compound & symmetry & method & remark & mixing energy relative to TaNbW$_{2}$O$_{8}$ and TaNbW$_{2}$S$_{8}$ in the Cmm2 structure [meV/atom] \\
\hline
monoclinic TaNbW$_{2}$S$_{2}$O$_{6}$ & Cm, #8 & GGA-PBE & doubtful: the cell and its end members may not have kept one structure & 146.4 \\
monoclinic TaNbW$_{2}$S$_{7}$O & Cm, #8 & r²SCAN & doubtful: the cell and its end members may not have kept one structure & 49.42 \\